DFT results

sX-LDA gives a freestanding sheet of Mo$_2$Te$_2$SeS (remark: doubtful: it includes the strain energy of another functional's geometry) a mixing enthalpy ΔH$_{mix}$ with respect to Mo$_2$SeS$_3$ and Mo$_2$Te$_3$Se in the same 2D structure of -0.698 meV per atom.